First-principles data

PBEsol gives Pb3CdTeS3 (Pmmm) (remark: doubtful: the cell and its end members may not have kept one structure) a ΔE_mix vs. Pmmm Pb₃CdS₄ and Pmmm Pb₃CdTe₄ of 69.55 meV/atom.